Simulation summary

With DFT-PBEsol, we obtain for Sn₄Se₃S (space group Pm3̄m, #221) (remark: doubtful: the cell and its end members may not have kept one structure) a formation energy referenced to the Fm3̄m phases of SnSe and SnS of 10.21 meV atom⁻¹.
Calculations on Sn₄SeS₃ (space group Pm3̄m, #221) with PET-OMat-S (machine-learned potential) (remark: doubtful: the cell and its end members may not have kept one structure) yield a formation energy referenced to the Fm3̄m phases of SnSe and SnS of 10.93 meV atom⁻¹.
Calculations on Sn₂SeS (space group P4/mmm, #123) with DFT-PBE (remark: doubtful: it includes the strain energy of another functional's geometry) yield a formation energy referenced to the Fm3̄m phases of SnSe and SnS of 13.71 meV atom⁻¹.